Simulation summary

* (11-20)-oriented InSnBi surface (P3m1, trigonal), film 3.4 angstroms in thickness: HSE06 hybrid DFT (remark: doubtful) density of states within about 0.2 eV of the Fermi energy 0.419 states/eV per atom
* (100)-oriented Hf2RuSi2 surface (P4/mbm, tetragonal), film 15.6 angstroms in thickness: HSE12s density of states within about 0.2 eV of the Fermi energy 0.394 states/eV per atom
* (110)-oriented CoNi5Cu4 surface (P4/mmm, tetragonal), film 3.5 angstroms in thickness: r2SCAN meta-GGA density of states within about 0.2 eV of the Fermi energy 0.925 states/eV per atom, maximum local spin moment 2.119 μ_B
* (10-10)-oriented Ni2AuCuSn4 surface (P-3m1, trigonal), film 3.5 angstroms in thickness: GAM density of states within about 0.2 eV of the Fermi energy 0.635 states/eV per atom
* (101)-oriented MgYSc4 surface (P4/mmm, tetragonal), film 9.6 angstroms in thickness: MS1 density of states within about 0.2 eV of the Fermi energy 1.537 states/eV per atom
* NbNiAs, (100) film, about 9 Å thick: HISS+SOC density of states within about 0.2 eV of the Fermi energy 0.396 states/eV per atom
* BaCaAg2Zn2 (P-3m1, trigonal): r2SCAN+SOC density of states within about 0.2 eV of the Fermi energy 0.601 states/eV per atom
* Y2Ni2Sn, (100) film, about 7 Å thick (on the ordered crystal's own axes), with Cu for the outermost Ni: DFT (PBEsol) density of states within about 0.2 eV of the Fermi energy 0.617 states/eV per atom
* (100)-oriented Pt4CuSn surface (C2/m, monoclinic), film 8.8 angstroms in thickness: HSE03+SOC density of states within about 0.2 eV of the Fermi energy 0.447 states/eV per atom
* Nb5In (P4/mmm): optB88-vdW density of states within about 0.2 eV of the Fermi energy 0.784 states/eV per atom
* CaLaSi2, (001) film, about 13 Å thick (on the ordered crystal's own axes), with Ga for the outermost Si: OFR2 density of states within about 0.2 eV of the Fermi energy 0.635 states/eV per atom
* Sc4In2O (I4/mmm, tetragonal): DFT (PBEsol) density of states within about 0.2 eV of the Fermi energy 0.542 states/eV per atom, shear modulus (VRH average) 34.64 GPa, VRH Young's modulus 91.37 GPa, elastic constant C11 163.8 GPa, elastic constant C12 57.20 GPa, elastic constant C13 42.21 GPa
* FePd6Au5 (Cmmm), (010) surface, 11.9 Å film: DFT (PBEsol) density of states within about 0.2 eV of the Fermi energy 0.623 states/eV per atom, spin polarization near EF -20.76 %, maximum local spin moment 3.404 μ_B
* (100)-oriented YRh2GaSi surface (P4/nmm, tetragonal), film 6.1 angstroms in thickness: r2SCAN+SOC density of states within about 0.2 eV of the Fermi energy 0.418 states/eV per atom
* (010)-oriented WRh2Co surface (Ama2, orthorhombic), film 9.2 angstroms in thickness: optB88-vdW density of states within about 0.2 eV of the Fermi energy 1.145 states/eV per atom, spin polarization near EF 6.36 %
* Pt4Ni5, (100) film, about 8 Å thick ({110} on the underlying cubic axes), with Fe for the outermost Ni: optPBE-vdW density of states within about 0.2 eV of the Fermi energy 1.138 states/eV per atom, spin polarization near EF -40.11 %, maximum local spin moment 3.010 μ_B
* (110)-oriented ZrTiC surface (C2/m, monoclinic), film 12.2 angstroms in thickness: r2SCAN meta-GGA density of states within about 0.2 eV of the Fermi energy 0.765 states/eV per atom
* (001)-oriented Ni2Cu13 surface (P-1, triclinic), film 13.9 angstroms in thickness: HISS density of states within about 0.2 eV of the Fermi energy 0.251 states/eV per atom
* Fe2Pt2Ni5, film, in (100) orientation,, roughly 12 angstroms thick, using the ordered phase's crystallographic axes: HISS density of states within about 0.2 eV of the Fermi energy 0.258 states/eV per atom, spin polarization near EF -11.97 %, maximum local spin moment 3.352 μ_B
* TiTaAlN (P-6m2, hexagonal): HSE06 hybrid DFT density of states within about 0.2 eV of the Fermi energy 0.320 states/eV per atom
* (11-20)-oriented HfTaB4 surface (P6/mmm, hexagonal), film 6.2 angstroms in thickness: HSE06 hybrid DFT density of states within about 0.2 eV of the Fermi energy 0.213 states/eV per atom
* TiW2 (I4/mmm, tetragonal): DFT (PBEsol) density of states within about 0.2 eV of the Fermi energy 0.945 states/eV per atom, Fermi-surface average of vF 4.456 10⁵ m/s
* Mo3Re2S7Te3 (Cm), sheet, 2 layers: rVV10 density of states within about 0.2 eV of the Fermi energy 0.202 states/eV per atom
* Sc5Pd4Al, film, in (101) orientation,, t_film ≈ 10 Å, surface ∥ parent {510}_cubic, outermost Pd → Ni: r2SCAN meta-GGA density of states within about 0.2 eV of the Fermi energy 0.769 states/eV per atom
* SrCuO2, film, in (100) orientation,, thickness ≈ 9 Å, Ni substituted for the outermost Cu: HSE06 hybrid DFT density of states within about 0.2 eV of the Fermi energy 0.140 states/eV per atom, spin polarization near EF 0.62 %, maximum local spin moment 0.720 μ_B
* (11-20)-oriented RbMoTeO6 surface (P312, trigonal), film 5.3 angstroms in thickness: r2SCAN meta-GGA (remark: doubtful: the cell's symmetry or starting geometry may have kept it from a lower structure) density of states within about 0.2 eV of the Fermi energy 0.040 states/eV per atom
* (100)-oriented Cu2Ru3O8 surface (C2/m, monoclinic), film 4.7 angstroms in thickness: PBEsol+SOC density of states within about 0.2 eV of the Fermi energy 0.719 states/eV per atom, maximum local spin moment 0.892 μ_B, highest atom-resolved orbital moment mL in absolute value 0.027 μ_B
* (101)-oriented YScAs surface (P4/nmm, tetragonal), film 14.4 angstroms in thickness: GAM density of states within about 0.2 eV of the Fermi energy 1.084 states/eV per atom
* (11-20)-oriented Ru2BiO6 surface (P-31m, trigonal), film 7.8 angstroms in thickness: r2SCAN meta-GGA density of states within about 0.2 eV of the Fermi energy 0.751 states/eV per atom
* MoNi3 (P63/mmc, hexagonal): DFT-LDA density of states within about 0.2 eV of the Fermi energy 1.060 states/eV per atom
* (100)-oriented W5Mo4 surface (C2/m, monoclinic), film 18.9 angstroms in thickness: DFT (PBEsol) density of states within about 0.2 eV of the Fermi energy 0.812 states/eV per atom
* (110)-oriented RuPtNi2Al4 surface (P4mm, tetragonal), film 4.2 angstroms in thickness: DFT (PBEsol) (remark: doubtful) density of states within about 0.2 eV of the Fermi energy 0.579 states/eV per atom